Simulation summary

| Crystal | Symmetry | Case | Method | Remark | Result |
|---|---|---|---|---|---|
| the reaction cyclo[C(CCH2)CCHCHCH]* → cyclo[C(CCH)CCHCHCH]* + H* on Al/Ni-terminated NiAl(110) | - | - | harmonic transition-state theory on optB88-vdW//rev-vdW-DF2 | the same calculation in rev-vdW-DF2 missed its lab check on barriers | log₁₀ of the forward rate constant kf (s⁻¹) at 200 °C 3.8; log₁₀ of the forward rate constant kf (s⁻¹) at 300 °C 5.5; log₁₀ of the forward rate constant kf (s⁻¹) at 400 °C 6.7; log10 of the site-normalized backward rate constant in s⁻¹ at unit coverages, 300 °C 7.1 |
| alpha-alumina | R-3c | pair made of a missing aluminum atom and a hydrogen interstitial (v_Al–H_i), charge -1, spin 1/2, about C1 symmetry, nucleus: Al with 6 O at 1.82 to 1.98 Å, 1.93 Å from the atom with the most spin | r2SCAN on HSE06 geometries | - | aluminum-27 nuclear quadrupole coupling eQV_zz/h 3.12 MHz; Voronoi atomic spin population ρ -0.005 electrons |